First-principles data

- NiPdF6 in Fm-3m: r2SCAN+U mean Ni Bader volume 8.4 Å³, mean Pd Bader volume 10.4 Å³, mean F Bader volume 14.7 Å³
- BaAl2P2 in P21/c: r2SCAN mean Ba Bader volume 27.6 Å³, mean Al Bader volume 11.7 Å³, mean P Bader volume 35.4 Å³
- Y2PtSi in Amm2: r2SCAN mean Y Bader volume 15.9 Å³, mean Pt Bader volume 30.9 Å³, mean Si Bader volume 26.6 Å³
- Bi3SbS6 in P21/m: r2SCAN+rVV10 mean Bi Bader volume 22.4 Å³, mean Sb Bader volume 22.3 Å³, mean S Bader volume 28.3 Å³
- Y3Co8 in Im-3m: r2SCAN mean Y Bader volume 15.8 Å³, mean Co Bader volume 14.9 Å³
- Rb2PuO3 in C2/m: r2SCAN+U mean Rb Bader volume 24.3 Å³, mean Pu Bader volume 17.1 Å³, mean O Bader volume 16.0 Å³
- V12AuGa3 in Pmmm: r2SCAN mean V Bader volume 12.4 Å³, mean Au Bader volume 22.3 Å³, mean Ga Bader volume 17.9 Å³
- NbHPo2 in R3m: r2SCAN+rVV10 mean Nb Bader volume 14.4 Å³, mean H Bader volume 5.7 Å³, mean Po Bader volume 34.0 Å³
- C10H7Br5O2 in Cc: r2SCAN+rVV10 mean C Bader volume 8.9 Å³, mean H Bader volume 6.0 Å³, mean O Bader volume 15.7 Å³, mean Br Bader volume 33.6 Å³
- ZrPdZn2 in Pmmn: r2SCAN mean Zr Bader volume 14.2 Å³, mean Pd Bader volume 19.7 Å³, mean Zn Bader volume 14.9 Å³
- Y3Co2Ga9 in Immm: r2SCAN mean Y Bader volume 15.4 Å³, mean Co Bader volume 14.8 Å³, mean Ga Bader volume 18.2 Å³
- PuPt4Ag in F-43m: r2SCAN mean Pu Bader volume 18.5 Å³, mean Pt Bader volume 18.1 Å³, mean Ag Bader volume 17.4 Å³
- Ba2PdAl4Si3 in P-4m2: r2SCAN mean Ba Bader volume 25.2 Å³, mean Pd Bader volume 27.4 Å³, mean Al Bader volume 10.9 Å³, mean Si Bader volume 31.1 Å³
- Sb3Se2 in R-3m: r2SCAN+rVV10 mean Sb Bader volume 26.9 Å³, mean Se Bader volume 28.9 Å³
- C20H8S2 in P21/c: r2SCAN+rVV10 mean C Bader volume 10.2 Å³, mean H Bader volume 7.0 Å³, mean S Bader volume 25.6 Å³
- Fe5Ge in Cmmm: r2SCAN mean Fe Bader volume 11.6 Å³, mean Ge Bader volume 14.7 Å³
- Sr2Pd3AuGa4 in P-4m2: r2SCAN mean Sr Bader volume 18.5 Å³, mean Pd Bader volume 23.9 Å³, mean Au Bader volume 25.1 Å³, mean Ga Bader volume 17.4 Å³
- NiPd4Zn5 in P4/mmm: r2SCAN mean Ni Bader volume 12.5 Å³, mean Pd Bader volume 16.6 Å³, mean Zn Bader volume 11.2 Å³
- Mg15Ti in P-6m2: r2SCAN mean Mg Bader volume 18.8 Å³, mean Ti Bader volume 71.9 Å³
- Ca4As2S in I-42d: r2SCAN mean Ca Bader volume 14.4 Å³, mean As Bader volume 40.0 Å³, mean S Bader volume 34.3 Å³
- Ti5Ga3 in P63/mcm: r2SCAN mean Ti Bader volume 12.7 Å³, mean Ga Bader volume 22.8 Å³
- La3MgIn2 in P4/mmm: r2SCAN mean La Bader volume 28.2 Å³, mean Mg Bader volume 29.1 Å³, mean In Bader volume 37.2 Å³
- HfCrAs2 in P-3m1: r2SCAN mean Hf Bader volume 14.2 Å³, mean Cr Bader volume 11.2 Å³, mean As Bader volume 24.2 Å³
- MgCuAu6 in P4/mmm: r2SCAN mean Mg Bader volume 5.5 Å³, mean Cu Bader volume 11.8 Å³, mean Au Bader volume 19.4 Å³